Task: estimate the HSE result for tetragonal La<sub>3</sub>FeSb (lanthanum iron antimonide) (No. 99).
Answer: lowest q = 0 optical phonon frequency ν<sub>opt</sub> (minus sign if imaginary) 63.73 cm⁻¹

Task: estimate the r²SCAN result for trigonal GeSi<sub>10</sub>C (No. 156) (ε<sub>biax</sub> = -3% in the (0001) plane).
Answer: lowest q = 0 optical phonon frequency ν<sub>opt</sub> (minus sign if imaginary) 69.06 cm⁻¹